DFT results

Within DD-r2SCANH, Cs4AuI2Cl [P-1, no. 2] is found to have a calculated band gap of 5.15 eV.